Simulation summary

compound; symmetry; system; method; remark; result
rhombohedral As; -; two-dimensional crystal, layer count 2; r²SCAN+D4; -; E_vac − E_CBM 4.1 eV
BaSrZnAl; R3m; La substituting for Sr, 1 in 7; DFT-PBEsol; -; DOS near E_F (about ±0.4 eV) 1.028 states/eV per atom
YbNiC2; Amm2; (010)-oriented surface, 4.5 Å thick; DFT (LDA); 4f levels left out; E_vac − E_CBM 4.2 eV
AuZnGe; F-43m; -; DFT (LDA); doubtful: it includes the strain energy of another functional's geometry; formation energy -0.1 eV/atom
TiSn2TaS8; P2/m; -; r²SCAN+D3(BJ); -; average distance between S and its 3 nearest neighbours 2.517 Å
TiWB2; Amm2; neutral vacancy on the W sublattice, 28 atoms per supercell, pure elements as reference; mBEEF; doubtful: it includes the strain energy of another functional's geometry; formation enthalpy 4.0 eV
SrRuIrGa2; I-4m2; (100)-oriented surface, 10.6 Å thick; r²SCAN+SOC; -; calculated bandgap energy 0.0 eV
BaPt2Zn2; I4/mmm; neutral Pt interstitial, 25-atom cell; r²SCAN+SOC; -; DOS near E_F (about ±0.4 eV) 0.350 states/eV per atom
ZnIn2SiN4; Fmm2; -; DFT-PBEsol; -; orientationally averaged effective hole mass (harmonic average) 1.031 m₀
SrGe2As2; R-3m; -; MGGAC; doubtful: the gap is so narrow that the bands may be inverted; orientationally averaged effective hole mass (harmonic average) 0.273 m₀
BiSb5Se6Te3; Cm; two-dimensional crystal, layer count 1; HSE06+D3(BJ); -; calculated bandgap energy 1.2 eV
VWGe4; P4/mmm; (110)-oriented surface, 9.3 Å thick; hybrid DFT (HSE06); -; "DOS near E_F (about ±0.2 eV) 0.298 states/eV per atom; near-E_F spin polarization -3.17 %; highest spin moment of any atom 2.567 μ_B"
Co2Pt2NiAl; -; (110)-cut slab, roughly 8 Å in thickness, outermost Al sites occupied by Cu; DFT (LDA); -; net spin moment 0.6 μB/atom
Zr3MoRu2Si3; Cm; Hf replacing Zr (site 1 of 2), 1 in every 9 substituted; DFT (r2SCAN); -; "lattice constant a 6.958 Å; b lattice parameter 11.86 Å; lattice parameter c 3.500 Å; ⟨d⟩ from the doped site to its 11 NNs 2.868 Å; ΔV/V (per-atom volumes) -0.285 %"
Ti2Ta5; I4/mmm; (100)-oriented surface, 6.5 Å thick; DFT-PBEsol; doubtful: the cells may differ in a second way, such as a distortion that only some of them made, so their differences needn't come from the stated change; vacuum work function 3.9 eV
Nb4GeSe8; P-1; neutral Ge antisite on the Nb site (site 1 of 2), 26-atom supercell; rVV10; -; DOS near E_F (about ±0.4 eV) 0.459 states/eV per atom
Pb2Sn2HgS5; Cm; (010)-oriented surface, 6.2 Å thick; DFT-PBEsol; -; E_vac − E_CBM 4.1 eV
wurtzite SiC; -; Se replacing C, 1 in every 36 substituted; hybrid DFT (HSE06); doubtful: it includes the strain energy of another functional's geometry; ΔE_sub 6.4 eV
MoCoRhCu; I-4m2; -; HSE03; -; volume per atom 13 Å³/atom
ScAlO3 perovskite; Pnma; Br replacing O (site 1 of 2), 1 in every 24 substituted; r²SCAN+D3(BJ)-ATM; -; total spin moment m_s of the cell 1 μ_B
BaCo2Ga5; Immm; (100)-oriented surface, 4.0 Å thick; hybrid DFT (HSE06); -; calculated bandgap energy 0.0 eV
Ba3Sc2Sb4; C2/m; neutral vacancy on the Sb sublattice (3-fold site), 36 atoms per supercell, pure elements as reference; DFT (r2SCAN); -; formation enthalpy 3.8 eV
PbZnSeTe; -; two-dimensional crystal; DFT-PBEsol; doubtful; E_vac − E_CBM 4.3 eV
CsRbTlBi; Imm2; (010)-oriented surface, 9.4 Å thick; HISS; -; calculated E_g^dir 0.625 eV
Sr4AuZn3; Pmm2; -; OFR2; -; DOS near E_F (about ±0.4 eV) 0.796 states/eV per atom
FePt6Cu; Fm-3m; neutral Fe antisite on the Cu site, 32-atom supercell; hybrid DFT (HSE06); "not the ground state; doubtful"; total spin moment m_s of the cell 27.68 μ_B
Cd3HgS2Te2; P3m1; (11-20) surface, 6.5 Å film; DFT-PBEsol; -; surface energy γ 0.2 J m-2
Ir2Al3; P-3m1; neutral vacancy on the Al sublattice (6-fold site), 45-atom simulation cell, Al-rich chemical potentials; hybrid DFT (HSE06); doubtful: it includes the strain energy of another functional's geometry; formation enthalpy 3.6 eV
Zn4Al3; P6_3/m; neutral Zn antisite on the Al site, 28-atom supercell; optB86b-vdW; -; DOS near E_F (about ±0.4 eV) 0.348 states/eV per atom
GaAl3N2P2; Cm; S substituting for N (next to 3 Al and 1 Ga), 1 in 8; PBEsol+D3(BJ); -; calculated occupied-unoccupied gap 0.000 eV
Cs2LuAgCl6; Fm-3m; neutral vacancy on the Cl sublattice, 40-atom supercell; hybrid DFT (HSE06); -; "calculated largest spacing between adjacent energy levels near the Fermi level 2.126 eV; calculated occupied-unoccupied gap 1.467 eV; total spin moment m_s of the cell 1 μ_B; highest spin moment of any atom 0.346 μ_B"
hexagonal LaH3O3; -; (0001)-oriented surface, 7.6 Å thick; DFT-PBEsol; -; E_vac − E_CBM 1.6 eV